First-principles data

At the r2SCAN meta-GGA level, a Si vacancy with added 2 H near the interface of SiO2 on 4H-SiC(11-20) (2.3 Å into the 4H-SiC from interface 1) (remark: one site in one model; a broken-symmetry spin state; the same calculation in HSE06 missed its lab check) shows an E(0/-1) − E_V in terms of the 4H-SiC valence band edge of 1.17 eV.